We ran HSE06 on an adatom of Se on free-standing monolayer 2H-MoSe2 (remark: the defect holds the carrier little better than the perfect sheet does; such values missed their lab check) and found that its (0/-) charge transition level above the VBM is 2.24 eV, its (0/-) charge transition level below the CBM is -0.26 eV and its (0/-1) charge transition level relative to the vacuum level is -3.48 eV.

When the (011) facet of dinickel silicide [Pnma, No. 62] (outer planes as cut: Ni2/Ni2/Ni2/Si2 at depths of 0.0/0.3/1.2/1.4 Å, axes: 5.0 × 3.7 × 7.0 Å) is calculated with RPBE//rev-vdW-DF2 (remark: not checked against measurements), the specific surface energy (at mid-range chemical potentials) is 2.07 J/m².

We ran rev-vdW-DF2 on Si₂/RhSi(011) (MnP-type, Si-terminated, axes b < a < c) and found that its net charge of the adsorbed species by Bader analysis is 0.74 e, its ΔΦ upon adsorption (1 adsorbate per 1.58 nm²) is -0.08 eV and its harmonic ν_max of the adsorbate is 365 cm^-1.

When the reaction CHCHCHC* → CHCHC* + CH* on Rh(111) is calculated with rev-vdW-DF2 (remark: this method missed its lab check), the reaction barrier measured from the adsorbed reactant is 0.92 eV.